Relaxed structures from a DFT study of the reaction O-H* + GeF4 → O-GeF3* + HF (first ligand exchange) on hydroxylated α-Al2O3(0001), with 15.3 bridging OH per nm²

They can include metastable forms, forms that only their symmetry keeps from distorting, and reference structures, such as a clean host or a free molecule. Many lattices were held, and may come from another functional. Learned potentials proposed many of the starting structures, and made any amorphous part.

A slab (49 Al, 4 F, 1 Ge, 21 H and 84 O atoms), relaxed in r2SCAN+rVV10 with the first 35 atoms held:
159
Lattice="12.5758 0 0 -6.2879 10.891 0 0 0 25" pbc="T T F"
Al 0.001 0 6
Al 8.085 1.556 6
Al 3.594 3.112 6
Al -0.897 4.668 6
Al 7.187 6.224 6
Al 2.696 7.78 6
Al -1.796 9.335 6
O 11.002 0.59 6.137
O 1.299 1.069 6.137
O 3.871 1.453 6.137
O 6.511 2.146 6.137
O 9.383 2.625 6.137
O -0.621 3.009 6.137
O 2.019 3.702 6.137
O 4.892 4.181 6.137
O 7.464 4.565 6.137
O -2.472 5.258 6.137
O 0.401 5.737 6.137
O 2.972 6.121 6.137
O 5.612 6.814 6.137
O -4.091 7.293 6.137
O -1.519 7.677 6.137
O 1.121 8.369 6.137
O 3.994 8.848 6.137
O 6.565 9.233 6.137
O -3.37 9.925 6.137
O -0.498 10.404 6.137
O 2.074 10.788 6.137
Al 5.39 1.038 7.002
Al 0.899 2.594 7.002
Al 8.984 4.149 7.002
Al 4.492 5.705 7.002
Al 0.001 7.261 7.002
Al -4.49 8.817 7.002
Al 3.594 10.373 7.002
Al 2.697 0.52 7.278
Al 10.779 2.073 7.281
Al 6.289 3.629 7.279
Al 1.801 5.186 7.278
Al -2.695 6.744 7.277
Al 5.389 8.299 7.277
Al 0.899 9.855 7.281
O 4.278 0.066 8.276
O 6.789 0.558 8.278
O 9.599 0.934 8.277
O -0.215 1.624 8.278
O 2.297 2.113 8.273
O 5.11 2.486 8.275
O 7.873 3.179 8.28
O 10.381 3.679 8.286
O 0.619 4.046 8.279
O 3.379 4.732 8.278
O 5.888 5.225 8.272
O 8.706 5.6 8.285
O -1.113 6.287 8.281
O 1.395 6.778 8.281
O 4.206 7.153 8.276
O 6.965 7.848 8.268
O -3.091 8.338 8.275
O -0.286 8.707 8.28
O 2.479 9.402 8.278
O 4.989 9.895 8.274
O -4.777 10.268 8.275
Al -0.888 4.667 9.139
Al 7.175 6.224 9.141
Al 12.57 0 9.151
Al 8.088 1.555 9.156
Al 3.6 3.105 9.151
Al 2.697 7.779 9.152
Al -1.797 9.339 9.152
Al 5.394 1.033 9.612
Al 0.906 2.583 9.606
Al 8.983 4.15 9.615
Al 4.484 5.7 9.609
Al 0.005 7.264 9.605
Al -4.503 8.836 9.593
Al 3.589 10.371 9.61
O -0.629 3.224 10.444
O 8.265 7.195 10.422
O 8.364 0.125 10.463
O 11.187 0.475 10.462
O 1.117 0.955 10.459
O 3.875 1.671 10.458
O 6.701 2.033 10.463
O 9.204 2.524 10.467
O 2.213 3.581 10.45
O 4.711 4.07 10.459
O 7.464 4.792 10.457
O -2.264 5.173 10.506
O 0.203 5.633 10.489
O 2.964 6.34 10.459
O 5.79 6.694 10.46
O -1.519 7.871 10.47
O 1.308 8.258 10.459
O 3.806 8.737 10.458
O 6.559 9.455 10.455
O -3.177 9.805 10.454
O -0.681 10.284 10.46
Al -2.775 6.778 11.297
Al 2.706 0.507 11.388
Al 10.779 2.057 11.401
Al 6.293 3.626 11.391
Al 1.82 5.165 11.386
Al 5.386 8.29 11.386
Al 0.909 9.855 11.402
Al 12.56 0.013 11.718
Al 8.066 1.577 11.729
Al 3.58 3.123 11.721
Al -0.878 4.617 11.692
Al 7.159 6.234 11.715
Al 2.672 7.797 11.719
Al -1.794 9.346 11.733
O 0.657 4.168 12.529
O 8.742 5.796 12.528
O -2.914 8.183 12.535
O 6.934 0.449 12.597
O 9.607 1.108 12.571
O -0.422 1.532 12.613
O 2.453 1.987 12.595
O 5.12 2.656 12.564
O 7.667 3.103 12.619
O -2.035 3.574 12.597
H 8.421 3.718 12.648
O 3.174 4.652 12.608
O 6.051 5.109 12.609
H -0.205 6.69 12.644
O 1.507 6.67 12.574
O 4.208 7.313 12.558
O 6.764 7.761 12.605
H 7.496 8.402 12.62
O -0.254 8.884 12.553
O 2.28 9.316 12.618
O 5.138 9.773 12.594
O -4.763 10.418 12.561
O -2.221 10.861 12.621
H 4.824 0.581 12.662
H 0.324 2.157 12.655
H 3.922 5.273 12.652
H 3.039 9.924 12.652
O -1.066 6.188 12.843
H 2.817 1.726 13.446
H 8.858 6.073 13.447
H 5.494 9.504 13.446
H 7.26 0.167 13.456
H 9.782 1.331 13.486
H 5.286 2.893 13.477
H -1.769 3.359 13.497
H 0.831 4.368 13.456
H 6.425 4.835 13.452
H 1.737 6.412 13.476
H 4.37 7.533 13.476
H -2.873 7.992 13.478
H -0.113 8.982 13.497
H -4.602 10.679 13.469
Ge -1.126 6.136 14.677
F -2.813 6.732 14.828
F 0.545 5.543 14.9
F -1.689 4.592 15.254
F -0.603 7.691 15.263

A slab (49 Al, 4 F, 1 Ge, 21 H and 84 O atoms), relaxed in r2SCAN+rVV10 with the first 35 atoms held:
159
Lattice="12.5758 0 0 -6.2879 10.891 0 0 0 25" pbc="T T F"
Al 0.001 0 6
Al 8.085 1.556 6
Al 3.594 3.112 6
Al -0.897 4.668 6
Al 7.187 6.224 6
Al 2.696 7.78 6
Al -1.796 9.335 6
O 11.002 0.59 6.137
O 1.299 1.069 6.137
O 3.871 1.453 6.137
O 6.511 2.146 6.137
O 9.383 2.625 6.137
O -0.621 3.009 6.137
O 2.019 3.702 6.137
O 4.892 4.181 6.137
O 7.464 4.565 6.137
O -2.472 5.258 6.137
O 0.401 5.737 6.137
O 2.972 6.121 6.137
O 5.612 6.814 6.137
O -4.091 7.293 6.137
O -1.519 7.677 6.137
O 1.121 8.369 6.137
O 3.994 8.848 6.137
O 6.565 9.233 6.137
O -3.37 9.925 6.137
O -0.498 10.404 6.137
O 2.074 10.789 6.137
Al 5.391 1.038 7.002
Al 0.899 2.594 7.002
Al 8.984 4.149 7.002
Al 4.492 5.705 7.002
Al 0.001 7.261 7.002
Al -4.491 8.817 7.002
Al 3.594 10.373 7.002
Al 2.694 0.519 7.277
Al 10.78 2.076 7.281
Al 6.29 3.632 7.277
Al 1.797 5.185 7.28
Al -2.694 6.741 7.28
Al 5.394 8.298 7.278
Al 0.898 9.856 7.276
O 4.271 0.068 8.268
O 6.789 0.558 8.275
O 9.595 0.928 8.28
O -0.216 1.622 8.277
O 2.295 2.116 8.274
O 5.104 2.488 8.275
O 7.871 3.178 8.276
O 10.382 3.67 8.277
O 0.616 4.046 8.277
O 3.378 4.736 8.278
O 5.89 5.225 8.273
O 8.703 5.597 8.275
O -1.11 6.291 8.28
O 1.398 6.791 8.286
O 4.212 7.158 8.279
O 6.972 7.843 8.277
O -3.094 8.336 8.272
O -0.277 8.712 8.285
O 2.48 9.399 8.281
O 4.988 9.89 8.28
O -4.776 10.265 8.275
Al 2.705 7.78 9.139
Al -1.807 9.335 9.141
Al 0.003 0 9.15
Al 8.084 1.56 9.152
Al 3.588 3.112 9.152
Al -0.895 4.667 9.156
Al 7.193 6.217 9.151
Al 5.378 1.056 9.593
Al 0.895 2.592 9.61
Al 8.987 4.145 9.611
Al 4.498 5.695 9.606
Al 0.001 7.262 9.615
Al -4.498 8.812 9.609
Al 3.598 10.376 9.605
O 2.964 6.337 10.445
O -0.717 10.306 10.422
O 8.361 0.092 10.471
O 11.19 0.48 10.457
O 1.112 0.958 10.457
O 3.864 1.676 10.455
O 6.703 2.026 10.453
O 9.2 2.506 10.46
O -0.619 3.236 10.462
O 2.204 3.587 10.462
O 4.709 4.067 10.459
O 7.467 4.782 10.457
O -2.282 5.144 10.463
O 0.221 5.635 10.467
O 5.805 6.694 10.451
O 8.304 7.182 10.459
O -1.518 7.903 10.457
O 1.329 8.286 10.506
O 3.796 8.745 10.489
O 6.557 9.453 10.458
O -3.193 9.806 10.46
Al 0.819 9.891 11.301
Al 2.691 0.511 11.386
Al 10.79 2.077 11.401
Al 6.298 3.619 11.388
Al 1.797 5.17 11.402
Al -2.69 6.737 11.39
Al 5.413 8.279 11.386
Al 12.554 0.018 11.716
Al 8.086 1.568 11.732
Al 3.577 3.125 11.719
Al -0.917 4.688 11.729
Al 7.172 6.235 11.72
Al 2.714 7.73 11.693
Al -1.824 9.345 11.715
O 6.966 0.406 12.536
O 4.25 7.284 12.531
O -0.241 8.908 12.53
H 4.801 0.623 12.62
O 9.627 1.104 12.551
O -0.414 1.537 12.617
O 2.443 1.994 12.594
O 5.117 2.64 12.561
O 7.659 3.083 12.621
O -2.048 3.56 12.597
O 0.625 4.22 12.57
O 3.171 4.645 12.613
O 6.045 5.099 12.595
O 8.713 5.766 12.562
O -1.317 6.215 12.618
O 1.558 6.687 12.597
H -0.563 6.83 12.647
O 6.767 7.763 12.607
O -2.932 8.22 12.608
H 3.379 9.814 12.635
O 5.101 9.784 12.57
O -4.775 10.424 12.556
O -2.219 10.873 12.606
H 0.345 2.146 12.651
H 8.416 3.694 12.662
H 3.918 5.268 12.656
H 7.514 8.384 12.652
O 2.524 9.305 12.839
H 2.799 1.723 13.445
H 6.407 4.838 13.446
H -0.127 9.183 13.449
H 7.005 0.219 13.48
H 9.768 1.199 13.496
H 5.28 2.898 13.47
H -1.722 3.276 13.455
H 0.801 4.442 13.486
H 8.881 6.002 13.475
H 1.823 6.476 13.498
H 4.428 7.481 13.458
H -2.559 7.947 13.451
H 5.323 9.53 13.475
H -4.62 10.643 13.476
Ge 2.473 9.264 14.674
F 0.78 9.841 14.833
F 4.15 8.694 14.904
F 1.929 7.711 15.246
F 2.98 10.832 15.246

A slab (49 Al, 3 F, 1 Ge, 20 H and 84 O atoms), relaxed in r2SCAN+rVV10 with the first 35 atoms held:
157
Lattice="12.5758 0 0 -6.2879 10.891 0 0 0 25" pbc="T T F"
Al 0.001 0 6
Al 8.085 1.556 6
Al 3.594 3.112 6
Al -0.897 4.668 6
Al 7.187 6.224 6
Al 2.696 7.78 6
Al -1.796 9.335 6
O 11.002 0.59 6.137
O 1.299 1.069 6.137
O 3.871 1.453 6.137
O 6.511 2.146 6.137
O 9.383 2.625 6.137
O -0.621 3.009 6.137
O 2.019 3.702 6.137
O 4.892 4.181 6.137
O 7.464 4.565 6.137
O -2.472 5.258 6.137
O 0.401 5.737 6.137
O 2.972 6.121 6.137
O 5.612 6.814 6.137
O -4.091 7.293 6.137
O -1.519 7.677 6.137
O 1.121 8.369 6.137
O 3.994 8.848 6.137
O 6.565 9.233 6.137
O -3.37 9.925 6.137
O -0.498 10.404 6.137
O 2.074 10.789 6.137
Al 5.391 1.038 7.002
Al 0.899 2.594 7.002
Al 8.984 4.149 7.002
Al 4.492 5.705 7.002
Al 0.001 7.261 7.002
Al -4.491 8.817 7.002
Al 3.594 10.373 7.002
Al 2.696 0.52 7.278
Al 10.781 2.076 7.281
Al 6.289 3.629 7.277
Al 1.796 5.186 7.278
Al -2.692 6.742 7.279
Al 5.39 8.3 7.277
Al 0.898 9.854 7.278
O 4.277 0.063 8.275
O 6.789 0.555 8.272
O 9.6 0.932 8.278
O -0.216 1.625 8.279
O 2.295 2.118 8.275
O 5.108 2.485 8.269
O 7.868 3.181 8.284
O 10.38 3.672 8.278
O 0.616 4.044 8.278
O 3.377 4.737 8.277
O 5.89 5.232 8.275
O 8.697 5.596 8.28
O -1.116 6.289 8.278
O 1.398 6.78 8.273
O 4.21 7.158 8.279
O 6.966 7.846 8.282
O -3.095 8.337 8.276
O -0.284 8.709 8.273
O 2.486 9.402 8.281
O 4.992 9.894 8.281
O -4.773 10.269 8.273
Al 0.006 0.009 9.148
Al 8.087 1.549 9.149
Al 3.597 3.108 9.145
Al 7.187 6.223 9.142
Al 2.691 7.776 9.141
Al -0.896 4.667 9.156
Al -1.792 9.331 9.152
Al 5.381 1.028 9.601
Al 0.902 2.604 9.615
Al 8.98 4.15 9.611
Al 4.478 5.702 9.602
Al -0.006 7.259 9.609
Al -4.482 8.822 9.601
Al 3.593 10.375 9.612
O 3.863 1.678 10.443
O 6.701 2.019 10.445
O 4.721 4.071 10.431
O 1.306 8.272 10.441
O 6.572 9.469 10.444
O 8.364 0.121 10.461
O 11.187 0.477 10.47
O 1.112 0.97 10.463
O 9.195 2.52 10.465
O -0.621 3.235 10.465
O 2.215 3.606 10.468
O 7.44 4.793 10.479
O -2.294 5.144 10.468
O 0.213 5.627 10.458
O 2.972 6.36 10.459
O 5.773 6.695 10.488
O 8.294 7.181 10.451
O -1.525 7.9 10.457
O 3.818 8.736 10.487
O -3.186 9.815 10.461
O -0.686 10.296 10.457
Al 6.274 3.586 11.34
Al 5.423 8.321 11.337
Al 2.699 0.525 11.393
Al 10.782 2.08 11.395
Al 1.807 5.196 11.41
Al -2.69 6.738 11.391
Al 0.895 9.859 11.388
Al 12.553 0.029 11.721
Al 8.065 1.58 11.723
Al 3.581 3.138 11.709
Al -0.907 4.69 11.728
Al 7.17 6.257 11.703
Al 2.636 7.794 11.697
Al -1.821 9.358 11.721
O 5.127 2.657 12.521
O 6.937 0.45 12.591
O 9.602 1.105 12.568
O -0.43 1.54 12.628
O 2.453 2.011 12.595
O 7.647 3.131 12.592
O -2.047 3.562 12.599
H 8.418 3.728 12.609
O 0.635 4.222 12.578
O 3.257 4.699 12.557
O 8.679 5.77 12.573
O -1.329 6.211 12.617
O 1.512 6.678 12.558
H -0.57 6.821 12.641
O 6.754 7.777 12.568
O -2.954 8.222 12.593
H 7.507 8.393 12.627
O -0.277 8.887 12.555
O 2.277 9.312 12.613
O 5.147 9.744 12.605
H 3.01 9.951 12.639
O -4.774 10.439 12.562
O -2.225 10.879 12.614
H 4.809 0.613 12.651
H 0.324 2.155 12.667
O 6 5.14 12.695
O 4.162 7.29 12.702
H 5.199 2.931 13.448
H 6.526 4.761 13.421
H -2.594 7.955 13.444
H 5.588 9.472 13.419
H 7.263 0.197 13.458
H 9.778 1.328 13.483
H 2.812 1.778 13.457
H -1.694 3.302 13.454
H 0.818 4.474 13.487
H 8.826 6.03 13.484
H 1.795 6.499 13.474
H 4.269 7.881 13.462
H -0.096 9.086 13.474
H -4.597 10.681 13.473
Ge 4.275 5.545 13.752
F 4.672 4.071 14.693
F 2.85 6.053 14.727
F 5.336 6.515 14.786

A slab (49 Al, 3 F, 1 Ge, 20 H and 84 O atoms), relaxed in r2SCAN+rVV10 with the first 35 atoms held:
157
Lattice="12.5758 0 0 -6.2879 10.891 0 0 0 25" pbc="T T F"
Al 0.001 0 6
Al 8.085 1.556 6
Al 3.594 3.112 6
Al -0.897 4.668 6
Al 7.187 6.224 6
Al 2.696 7.78 6
Al -1.796 9.335 6
O 11.002 0.59 6.137
O 1.299 1.069 6.137
O 3.871 1.453 6.137
O 6.511 2.146 6.137
O 9.383 2.625 6.137
O -0.621 3.009 6.137
O 2.019 3.702 6.137
O 4.892 4.181 6.137
O 7.464 4.565 6.137
O -2.472 5.258 6.137
O 0.401 5.737 6.137
O 2.972 6.121 6.137
O 5.612 6.814 6.137
O -4.091 7.293 6.137
O -1.519 7.677 6.137
O 1.121 8.369 6.137
O 3.994 8.848 6.137
O 6.565 9.233 6.137
O -3.37 9.925 6.137
O -0.498 10.404 6.137
O 2.074 10.789 6.137
Al 5.391 1.038 7.002
Al 0.899 2.594 7.002
Al 8.984 4.149 7.002
Al 4.492 5.705 7.002
Al 0.001 7.261 7.002
Al -4.491 8.817 7.002
Al 3.594 10.373 7.002
Al 2.695 0.516 7.28
Al 10.778 2.072 7.28
Al 6.292 3.629 7.277
Al 1.797 5.19 7.273
Al -2.695 6.744 7.278
Al 5.391 8.298 7.278
Al 0.899 9.855 7.28
O 4.273 0.072 8.285
O 6.785 0.56 8.279
O 9.599 0.931 8.279
O -0.216 1.622 8.284
O 2.294 2.114 8.28
O 5.107 2.487 8.28
O 7.872 3.174 8.281
O 10.385 3.664 8.279
O 0.613 4.041 8.279
O 3.38 4.73 8.271
O 5.893 5.223 8.275
O 8.704 5.595 8.276
O -1.117 6.293 8.271
O 1.398 6.785 8.272
O 4.215 7.156 8.266
O 6.975 7.844 8.277
O -3.095 8.342 8.274
O -0.286 8.716 8.277
O 2.478 9.404 8.278
O 4.99 9.893 8.276
O -4.777 10.269 8.279
Al 3.597 3.111 9.133
Al -0.906 4.671 9.143
Al 8.088 1.55 9.158
Al 7.198 6.221 9.152
Al 2.703 7.787 9.152
Al -1.802 9.337 9.158
Al 6.284 10.883 9.154
Al 5.388 1.035 9.615
Al 0.889 2.581 9.598
Al 8.983 4.142 9.614
Al 4.516 5.711 9.586
Al -0.013 7.284 9.598
Al -4.495 8.812 9.611
Al 3.588 10.367 9.618
O 0.199 5.629 10.425
O 2.987 6.348 10.401
O 8.356 0.121 10.463
O 11.186 0.473 10.469
O 1.104 0.962 10.473
O 3.851 1.686 10.47
O 6.691 2.036 10.469
O 9.205 2.516 10.474
O -0.596 3.227 10.496
O 2.199 3.607 10.454
O 4.699 4.079 10.465
O 7.463 4.783 10.46
O -2.278 5.132 10.459
O 5.811 6.695 10.45
O 8.308 7.18 10.459
O -1.528 7.907 10.452
O 1.306 8.248 10.464
O 3.801 8.734 10.462
O 6.557 9.446 10.461
O -3.192 9.815 10.466
O -0.691 10.299 10.47
Al 1.799 5.252 11.213
Al 2.68 0.512 11.387
Al 10.788 2.064 11.414
Al 6.297 3.628 11.399
Al -2.681 6.738 11.385
Al 5.382 8.269 11.4
Al 0.9 9.849 11.4
Al 8.065 1.572 11.73
Al 3.586 3.134 11.69
Al -0.901 4.685 11.72
Al 7.179 6.237 11.719
Al -1.822 9.365 11.735
Al 6.242 10.855 11.723
Al 2.66 7.781 11.751
O 4.221 7.293 12.516
O 4.035 0.014 12.614
O 6.927 0.447 12.597
O 9.605 1.105 12.572
O 2.355 2.099 12.592
O 5.088 2.667 12.575
O 7.655 3.096 12.625
O -1.983 3.548 12.622
O 0.721 4.33 12.638
O 3.202 4.704 12.594
O 6.028 5.115 12.585
H 3.964 5.327 12.589
O 8.72 5.754 12.554
O -1.308 6.203 12.584
O 1.586 6.577 12.566
O 6.771 7.752 12.615
O -2.94 8.22 12.607
H 7.529 8.361 12.644
O -0.278 8.878 12.556
O 2.256 9.307 12.625
O 5.113 9.739 12.594
O -4.77 10.455 12.559
H 4.793 0.624 12.662
O -0.451 1.46 12.665
H 1.092 3.429 12.718
H 8.395 3.727 12.658
H -0.564 6.823 12.677
H 3.024 9.903 12.67
H 0.4 1.903 12.76
H 7.255 0.172 13.457
H 9.775 1.316 13.49
H 2.625 1.944 13.505
H 5.236 2.902 13.493
H -1.65 3.328 13.496
H 6.335 4.882 13.466
H 8.904 5.97 13.47
H 4.287 7.291 13.476
H -2.572 7.944 13.452
H -0.052 8.966 13.483
H 5.413 9.453 13.461
H -4.567 10.586 13.486
Ge 1.831 5.472 13.978
F 2.05 3.937 14.822
F 3.146 6.315 14.801
F 0.48 6.012 14.934

A slab (49 Al, 3 F, 1 Ge, 20 H and 84 O atoms), relaxed in r2SCAN+rVV10 with the first 35 atoms held:
157
Lattice="12.5758 0 0 -6.2879 10.891 0 0 0 25" pbc="T T F"
Al 0.001 0 6
Al 8.085 1.556 6
Al 3.594 3.112 6
Al -0.897 4.668 6
Al 7.187 6.224 6
Al 2.696 7.78 6
Al -1.796 9.335 6
O 11.002 0.59 6.137
O 1.299 1.069 6.137
O 3.871 1.453 6.137
O 6.511 2.146 6.137
O 9.383 2.625 6.137
O -0.621 3.009 6.137
O 2.019 3.702 6.137
O 4.892 4.181 6.137
O 7.464 4.565 6.137
O -2.472 5.258 6.137
O 0.401 5.737 6.137
O 2.972 6.121 6.137
O 5.612 6.814 6.137
O -4.091 7.293 6.137
O -1.519 7.677 6.137
O 1.121 8.369 6.137
O 3.994 8.848 6.137
O 6.565 9.233 6.137
O -3.37 9.925 6.137
O -0.498 10.404 6.137
O 2.074 10.789 6.137
Al 5.391 1.038 7.002
Al 0.899 2.594 7.002
Al 8.984 4.149 7.002
Al 4.492 5.705 7.002
Al 0.001 7.261 7.002
Al -4.491 8.817 7.002
Al 3.594 10.373 7.002
Al 2.695 0.521 7.278
Al 10.782 2.076 7.281
Al 6.288 3.629 7.276
Al 1.796 5.186 7.279
Al -2.692 6.741 7.279
Al 5.389 8.301 7.277
Al 0.899 9.854 7.278
O 4.276 0.064 8.274
O 6.791 0.555 8.27
O 9.602 0.931 8.277
O -0.216 1.626 8.278
O 2.295 2.119 8.275
O 5.109 2.486 8.269
O 7.869 3.179 8.283
O 10.38 3.673 8.278
O 0.616 4.046 8.277
O 3.379 4.737 8.277
O 5.891 5.23 8.273
O 8.696 5.597 8.281
O -1.117 6.291 8.28
O 1.397 6.781 8.273
O 4.21 7.157 8.279
O 6.967 7.845 8.281
O -3.096 8.337 8.278
O -0.286 8.709 8.274
O 2.487 9.4 8.281
O 4.994 9.893 8.282
O -4.773 10.268 8.275
Al 8.09 1.546 9.148
Al 3.597 3.108 9.148
Al 7.185 6.223 9.137
Al 2.691 7.775 9.142
Al -1.795 9.335 9.148
Al 0.006 0.011 9.156
Al -0.894 4.667 9.158
Al 5.383 1.032 9.599
Al 0.903 2.606 9.619
Al 8.983 4.144 9.609
Al 4.475 5.699 9.601
Al -0.007 7.261 9.61
Al -4.482 8.826 9.599
Al 3.6 10.372 9.613
O 3.868 1.685 10.438
O 6.706 2.015 10.444
O 4.724 4.072 10.434
O 1.305 8.273 10.442
O 6.575 9.455 10.449
O -0.678 10.295 10.448
O 8.369 0.118 10.459
O 11.195 0.467 10.472
O 1.111 0.97 10.46
O 9.201 2.517 10.465
O -0.62 3.241 10.464
O 2.216 3.614 10.467
O 7.439 4.785 10.476
O -2.297 5.147 10.467
O 0.208 5.634 10.461
O 2.971 6.361 10.458
O 5.772 6.687 10.485
O 8.288 7.181 10.456
O -1.532 7.906 10.465
O 3.821 8.733 10.49
O -3.187 9.821 10.465
Al 6.275 3.574 11.342
Al 5.426 8.313 11.341
Al 2.699 0.556 11.401
Al 10.796 2.073 11.393
Al 1.804 5.199 11.414
Al -2.7 6.743 11.378
Al 0.901 9.858 11.387
Al 0.003 0.012 11.738
Al 8.076 1.576 11.722
Al 3.586 3.148 11.718
Al -0.915 4.7 11.732
Al 7.157 6.22 11.695
Al 2.641 7.794 11.698
Al -1.808 9.379 11.706
O 5.131 2.651 12.521
O 4.081 0.003 12.595
O 6.944 0.447 12.588
H 4.819 0.636 12.648
O 9.611 1.099 12.566
O -0.427 1.537 12.613
O 2.441 2.043 12.569
O 7.655 3.125 12.591
O -2.047 3.563 12.602
H 8.433 3.713 12.604
O 0.627 4.241 12.581
O 3.259 4.71 12.559
O 8.683 5.782 12.563
O -1.35 6.236 12.612
O 1.512 6.685 12.559
H -0.586 6.842 12.639
O 6.746 7.732 12.582
H 7.572 8.23 12.61
O -2.998 8.278 12.608
O -0.283 8.886 12.557
O 2.28 9.312 12.613
O 5.172 9.73 12.614
H 3.009 9.956 12.639
O -4.747 10.562 12.618
H 0.342 2.133 12.67
O 5.999 5.118 12.696
O 4.169 7.29 12.702
H -4.308 9.78 12.961
H 2.664 1.729 13.449
H 6.521 4.737 13.423
H -2.627 7.99 13.449
H 5.605 9.487 13.441
H 7.266 0.199 13.459
H 9.795 1.314 13.481
H 5.196 2.915 13.452
H -1.682 3.294 13.45
H 0.817 4.473 13.493
H 8.841 5.983 13.486
H 1.792 6.506 13.475
H 4.276 7.885 13.46
H -0.108 9.103 13.473
Ge 4.273 5.545 13.763
F 4.669 4.07 14.698
F 2.852 6.064 14.733
F 5.344 6.51 14.786

A slab (49 Al, 3 F, 1 Ge, 20 H and 84 O atoms), relaxed in r2SCAN+rVV10 with the first 35 atoms held:
157
Lattice="12.5758 0 0 -6.2879 10.891 0 0 0 25" pbc="T T F"
Al 0.001 0 6
Al 8.085 1.556 6
Al 3.594 3.112 6
Al -0.897 4.668 6
Al 7.187 6.224 6
Al 2.696 7.78 6
Al -1.796 9.335 6
O 11.002 0.59 6.137
O 1.299 1.069 6.137
O 3.871 1.453 6.137
O 6.511 2.146 6.137
O 9.383 2.625 6.137
O -0.621 3.009 6.137
O 2.019 3.702 6.137
O 4.892 4.181 6.137
O 7.464 4.565 6.137
O -2.472 5.258 6.137
O 0.401 5.737 6.137
O 2.972 6.121 6.137
O 5.612 6.814 6.137
O -4.091 7.293 6.137
O -1.519 7.677 6.137
O 1.121 8.369 6.137
O 3.994 8.848 6.137
O 6.565 9.233 6.137
O -3.37 9.925 6.137
O -0.498 10.404 6.137
O 2.074 10.789 6.137
Al 5.391 1.038 7.002
Al 0.899 2.594 7.002
Al 8.984 4.149 7.002
Al 4.492 5.705 7.002
Al 0.001 7.261 7.002
Al -4.491 8.817 7.002
Al 3.594 10.373 7.002
Al 2.695 0.517 7.279
Al 10.781 2.074 7.28
Al 6.289 3.632 7.277
Al 1.797 5.188 7.279
Al -2.694 6.742 7.277
Al 5.389 8.299 7.281
Al 0.9 9.853 7.278
O 4.279 0.066 8.277
O 6.788 0.563 8.282
O 9.597 0.932 8.278
O -0.213 1.622 8.28
O 2.3 2.116 8.283
O 5.109 2.487 8.276
O 7.867 3.178 8.279
O 10.382 3.669 8.274
O 0.621 4.041 8.281
O 3.376 4.732 8.278
O 5.886 5.224 8.276
O 8.7 5.598 8.272
O -1.112 6.288 8.276
O 1.4 6.781 8.277
O 4.203 7.152 8.28
O 6.972 7.847 8.274
O -3.091 8.338 8.27
O -0.282 8.711 8.275
O 2.476 9.405 8.279
O 4.99 9.895 8.275
O -4.773 10.268 8.276
Al 3.601 3.115 9.133
Al -0.896 4.663 9.145
Al 7.185 6.223 9.145
Al -1.796 9.332 9.142
Al 8.088 1.559 9.151
Al 2.695 7.782 9.158
Al 6.288 10.888 9.156
Al 5.399 1.035 9.603
Al 0.899 2.589 9.613
Al 8.978 4.152 9.604
Al 4.489 5.71 9.613
Al 0.005 7.259 9.603
Al -4.498 8.817 9.603
Al 3.589 10.374 9.611
O 5.802 6.714 10.45
O 8.315 7.186 10.445
O 8.349 0.132 10.467
O 11.184 0.479 10.464
O 1.115 0.96 10.464
O 3.877 1.657 10.456
O 6.678 2.049 10.485
O 9.197 2.52 10.456
O -0.617 3.229 10.465
O 2.211 3.592 10.49
O 4.698 4.068 10.466
O 7.465 4.801 10.451
O -2.284 5.138 10.455
O 0.211 5.624 10.457
O 2.965 6.317 10.475
O -1.517 7.892 10.452
O 1.312 8.25 10.456
O 3.8 8.741 10.454
O 6.563 9.463 10.454
O -3.182 9.803 10.456
O -0.683 10.294 10.464
Al 2.693 0.491 11.385
Al 10.78 2.066 11.39
Al 6.294 3.684 11.409
Al 1.772 5.187 11.387
Al -2.686 6.728 11.379
Al 5.39 8.308 11.402
Al 0.906 9.842 11.372
Al 12.552 0.011 11.733
Al 8.065 1.6 11.711
Al 3.605 3.067 11.672
Al -0.927 4.675 11.709
Al 7.198 6.28 11.706
Al 2.706 7.791 11.736
Al -1.82 9.317 11.705
O 8.72 5.758 12.549
H 4.903 0.418 12.639
O 6.885 0.496 12.619
O 9.587 1.106 12.566
O -0.428 1.537 12.625
O 2.469 1.968 12.58
O 7.658 3.12 12.607
O -2.047 3.55 12.601
O 0.608 4.236 12.605
O 6.029 5.194 12.551
O -1.311 6.204 12.61
H 4.537 6.462 12.633
O 1.562 6.657 12.582
H -0.561 6.824 12.61
O 4.241 7.385 12.6
O 6.795 7.794 12.591
O -2.941 8.199 12.592
H 7.532 8.428 12.621
O -0.268 8.883 12.552
O 2.259 9.331 12.605
O 5.114 9.786 12.579
O -4.762 10.426 12.56
O -2.223 10.826 12.628
H 0.324 2.153 12.663
O 5.104 2.829 12.685
H 8.402 3.745 12.66
O 3.219 4.587 12.658
H 3.026 9.931 12.652
H 5.535 2.024 12.995
H 2.802 1.71 13.445
H -1.662 3.278 13.439
H -2.579 7.929 13.44
H 5.349 9.421 13.437
H 7.273 0.204 13.451
H 9.761 1.352 13.476
H 0.641 4.626 13.483
H 6.227 4.937 13.456
H 8.867 5.998 13.465
H 1.744 6.524 13.517
H -0.09 9.081 13.472
H -4.601 10.644 13.479
Ge 3.44 4.413 14.335
F 3.264 2.872 15.075
F 4.855 5.045 15.058
F 2.158 5.321 15.077
